{"formula": "clean monoclinic HfO2(001) surface", "case": "surface Hf atom (bonded to 4 O, and to 2 O of the adsorbate; 0.8 Å below the adsorbate-free surface's top heavy atom) beside intact adsorbed CoCp(CO)2, coverage 0.95 per nm²", "xc": "r²SCAN ΔSCF on r²SCAN+rVV10 geometries", "remark": "its lab check passed, but had no case like this; the surface is metastable, as it has a lower form; its calibration, in a metal, may not carry over; a bond of the surface opens; less sure, as electrons probably drifted into a level that the hole pulls down; less sure for a transition metal in a compound", "core-level Hf 4f7/2 binding energy (from the vacuum level of the adsorbate-free surface, calibrated to one measured line) [eV]": 22.01}